First-principles data

VF2 [P42/mnm], +0.5% biaxial strain in the (001) plane
functional: PBEsol
strain normal to the (001) plane: -0.434 %

rutile tin dioxide, ε_biax = +3% in the (001) plane
functional: PBEsol
strain normal to the (001) plane: -1.881 %

tetragonal platinum dialuminide [#139], ε_biax = -3% in the (001) plane
functional: PBE
strain normal to the (001) plane: 1.783 %

L10 FeNi [P4/mmm], +1% biaxial strain in the (001) plane
functional: PBEsol
strain normal to the (001) plane: -0.973 %

tetragonal silicon carbide [#119], ε_biax = -1% in the (001) plane
functional: PBEsol
strain normal to the (001) plane: 0.656 %

monoclinic Co2PdNiGe4 [#6], ε_biax = +1.5% in the (001) plane
functional: PBEsol
strain normal to the (001) plane: -1.649 %

tetragonal Li2FeCoP2 [#115], ε_biax = +1% in the (001) plane
functional: PBE
strain normal to the (001) plane: -0.587 %

tetragonal Pd5InAs [#123], ε_biax = -1% in the (001) plane
functional: PBE
strain normal to the (001) plane: 1.022 %

tetragonal TaNbCN [#123], ε_biax = -1.2% in the (001) plane
functional: r2SCAN
strain normal to the (001) plane: 0.517 %

MnO2 [P42nm], +3% biaxial strain in the (001) plane
functional: r2SCAN
strain normal to the (001) plane: -1.946 %

tetragonal Sc2YN3 [#139], ε_biax = +1.6% in the (001) plane
functional: PBEsol
strain normal to the (001) plane: -0.746 %

TiMoRh3Co3 [P4mm], -0.8% biaxial strain in the (001) plane
functional: PBEsol
strain normal to the (001) plane: 0.769 %

tetragonal Hf2ZrTiO8 [#111], ε_biax = -1.5% in the (001) plane
functional: PBEsol
strain normal to the (001) plane: 1.179 %

HfZr3O8 [P-4m2], +0.75% biaxial strain in the (001) plane
functional: PBE
strain normal to the (001) plane: -0.296 %

alpha-tellurium dioxide, ε_biax = +1.6% in the (001) plane
functional: PBE
strain normal to the (001) plane: -0.434 %

tetragonal MnFe2Pd2Ni7 [#99], ε_biax = +2% in the (001) plane
functional: PBEsol
strain normal to the (001) plane: -2.431 %

HfWCoSi2 [I-4m2], +3% biaxial strain in the (001) plane
functional: PBEsol
strain normal to the (001) plane: -3.453 %

B11 TiAg, ε_biax = -0.75% in the (001) plane
functional: PBE
strain normal to the (001) plane: 0.844 %

SrPbTi2O6 [P4/mmm], +2.4% biaxial strain in the (001) plane
functional: PBE
strain normal to the (001) plane: -1.621 %

ZrHfO4 [P-4m2], +2% biaxial strain in the (001) plane
functional: PBEsol
strain normal to the (001) plane: -0.755 %

rutile nickel fluoride [#136], ε_biax = +1% in the (001) plane
functional: PBEsol
remark: doubtful
strain normal to the (001) plane: -1.134 %

tetragonal HfZrNb2O8 [#115], ε_biax = +3% in the (001) plane
functional: PBE
strain normal to the (001) plane: -1.246 %

CsSnI2Br [P4/mmm], +2.4% biaxial strain in the (001) plane
functional: LDA
strain normal to the (001) plane: -0.481 %

tetragonal YFe2Si2 [#139], ε_biax = +1% in the (001) plane
functional: PBEsol
strain normal to the (001) plane: -0.960 %

tetragonal YFe4Al8 [#139], ε_biax = +0.8% in the (001) plane
functional: PBEsol
strain normal to the (001) plane: -0.307 %

tetragonal BaCaTi2O6 [#99], ε_biax = +1% in the (001) plane
functional: PBE
strain normal to the (001) plane: -2.644 %

tetragonal Sr2ZrTiO6 [#124], ε_biax = +1% in the (001) plane
functional: PBEsol
strain normal to the (001) plane: -0.580 %

tetragonal Pb2NbZrO6 [#123], ε_biax = +2% in the (001) plane
functional: PBE
strain normal to the (001) plane: -1.365 %

tetragonal Co9PtNi2 [#123], ε_biax = +1.5% in the (001) plane
functional: PBEsol
strain normal to the (001) plane: -1.810 %

tetragonal MnCo7 [#123], ε_biax = +2.4% in the (001) plane
functional: PBEsol
strain normal to the (001) plane: -2.704 %

CuAu-type InGaP2, ε_biax = -1% in the (001) plane
functional: PBE
strain normal to the (001) plane: 0.932 %

CsSnCl2Br [P4/mmm], +1% biaxial strain in the (001) plane
functional: r2SCAN
strain normal to the (001) plane: -0.309 %